* α-cristobalite SiO2(101) with 4.9 single silanols per nm², band of the O-H stretch of weakly hydrogen-bonded OH bonded to Si (one mode per cell) at the reacting site before the step O-Ru(C5H5)* + H2O + H2O → O-Ru(OH)* + CpH + H2O (earlier: RuCp2 binds at O-H and loses Cp as CpH), 1.6 nm² cell: rev-vdW-DF2 (remark: such values missed their lab check in r2SCAN+rVV10) band position (harmonic approximation) 3525 1/cm
* hydroxylated monoclinic HfO2(-111) with terminal and bridging OH densities of 2.3 and 2.3 nm⁻² respectively, band of the bend of OH bonded to Hf (one mode per cell) at the reacting site before the step O-H* + ZrCl4 → O-ZrCl3* + HCl, cell covering 1.3 square nanometres: rev-vdW-DF2 (remark: such values missed their lab check in r2SCAN+rVV10) band position (harmonic approximation) 680 1/cm